Computed values

Task: estimate the r2SCAN result for KSc3Hf2N6 (P-3m1, trigonal) (face: (0 1 4)).
Answer: share of the equilibrium shape on {014} 69 %